First-principles data

formula & space group & system & method & remark & result \\
\hline
ordered Cs$_{0.5}$Rb$_{0.5}$F & R-3m & - & r2SCAN+D3(BJ) & - & formation energy -2.9 eV per atom \\
Li$_4$PH & I4$_1$/a & - & PBE+D3 & - & mean electron effective mass 0.33 electron masses \\
hexagonal lithium iodate & - & ε_[0001] = +1%, uniaxial & DFT (LDA) & - & energy relative to the unstrained cell 0.222 meV/atom; uniaxial stress, positive in tension 0.643 GPa \\
InGa$_2$PAs$_2$ & Imm2 & -1% (001) biaxial strain & DFT (LDA) & - & volume 23 Å³ per atom \\
PtMn$_2$ & Immm & in the PtNi$_2$ lattice & DFT (PBE) & - & density of states within about 0.2 eV of the Fermi level 1.363 states/eV per atom; mean Fermi velocity 2.753 10⁵ m/s; spin polarisation near the Fermi level -3.32 %; largest spin moment on one atom 0.918 μB \\
In$_2$Ga$_3$AlAs$_6$ & P3m1 & - & DFT (PBEsol) & - & density 5.165 g/cm³; mean distance to the nearest neighbour 2.484 Å; lattice constant a 4.092 Å; lattice constant c 20.30 Å; mean distance from the As site to its 4 nearest neighbours 2.518 Å \\
NaSbSeTe & - & freestanding sheet, uniaxial Δa/a$_0$ = -1.2%, with a the shortest lattice vector & HSEsol & - & computed smallest direct gap 0.450 eV \\
CsBiTi$_2$O$_6$ & P4/mmm & - & DFT (PBE) & - & formation energy -2.3 eV per atom \\
SnBi$_2$Sb$_2$Te$_7$ & P-3m1 & P = 1 GPa & PBE+D3(BJ) & doubtful: the gap is so narrow that the bands may be crossed or inverted & computed band gap 0.1 eV \\
Ag2InSb & P4/mmm & - & DFT (PBE) & - & computed band gap 0.0 eV \\
Ru$_3$Co$_2$Ga$_5$ & R-3m & +3% (0001) biaxial strain & DFT (PBEsol) & doubtful & density of states within about 0.2 eV of the Fermi level 0.658 states/eV per atom \\
Pb$_2$SnTiO$_6$ & P4/mmm & - & DFT (LDA) & - & hole mass (harmonic mean over directions) 0.469 m_e \\
FeCo$_3$ & Cmmm & ε_[001] = +2.25%, uniaxial & EAM (force field) & - & energy relative to the unstrained cell 1.613 meV/atom; uniaxial stress, positive in tension 1.810 GPa \\
InTlNSb & P3m1 & - & PBE+D3(BJ) & - & formation energy 0.2 eV per atom \\
Pb$_2$CrN$_2$ & I4/mmm & - & r2SCAN+rVV10 & - & density of states within about 0.2 eV of the Fermi level 0.374 states/eV per atom; largest spin moment on one atom 2.582 μB \\
Ge$_2$BiSbTeSe$_4$ & Cm & - & DFT (PBEsol) & - & volume 27 Å³ per atom \\
Nb4VSe8 & P63/mmc & at 4 GPa & DFT (r2SCAN) & - & density of states within about 0.4 eV of the Fermi level 0.334 states/eV per atom; spin polarisation near the Fermi level 15.55 %; largest spin moment on one atom 1.792 μB \\
WVO$_4$ & Cmmm & +1% (001) biaxial strain & DFT (PBE) & - & volume 11 Å³ per atom \\
ordered Ge$_{0.5}$Si$_{2.5}$C & R3m & +2% (0001) biaxial strain & DFT (LDA) & - & density of states within about 0.2 eV of the Fermi level 0.206 states/eV per atom \\
TaMn6Al3As3 & P-6m2 & - & PET-OMat-S (machine-learned potential) & - & volume 14 Å³ per atom \\
In3GaO6 & R-3 & R-3 order with 50% unlike pairs & r2SCAN+D3(BJ)-ATM & - & energy relative to the R3 order 8.432 meV/atom \\
diarsenic tritelluride & - & freestanding sheet & DFT (r2SCAN) & - & mean electron effective mass 0.14 electron masses \\
CsGeI3 & R3m & -1% biaxial strain in the (11-20) plane & DFT (PBEsol) & doubtful & static dielectric constant 23 \\
GeSiN$_2$O & Cc & - & DFT (PBEsol) & without LO-TO splitting & highest zone-center phonon frequency 979 cm⁻¹ \\
NbWSe2Te2 & P3m1 & - & PBE+D3(BJ) & - & lattice constant a 3.450 Å; lattice constant c 13.07 Å; density 8.498 g/cm³; mean distance to the nearest neighbour 2.627 Å \\
CdH$_2$O$_2$ & P-3m1 & ε_[11-20] = +1.5%, uniaxial & DFT (LDA) & doubtful & hole mass (harmonic mean over directions) 1.040 m_e \\
TaVMoC$_3$ & P3m1 & - & DFT (PBEsol) & - & formation energy -0.4 eV per atom \\
RbLaSi4 & Pmmm & - & PET-OMat-S (machine-learned potential) & - & volume 27 Å³ per atom \\
ordered Zr$_{0.25}$Hf$_{0.75}$O$_2$ & Pmmm & - & HSE06@PBE & - & computed smallest direct gap 5.648 eV \\
Cu$_2$H$_2$OS & Pm & (001) biaxial strain, ε$_∥$ = +1.6%, ε$_⊥$ = 0 & DFT (PBE) & without LO-TO splitting & highest zone-center phonon frequency 3617 cm⁻¹ \\
In$_2$AlN$_3$ & P3m1 & - & MACE-MPA-0+D3(BJ) (machine-learned potential) & without LO-TO splitting & highest zone-center phonon frequency 764 cm⁻¹ \\
HfNbC2 & R-3m & on the lattice of TaNbC2 & DFT (r2SCAN) & - & mean distance to the nearest neighbour 2.231 Å; mean distance from the Hf site to its 6 nearest neighbours 2.257 Å \\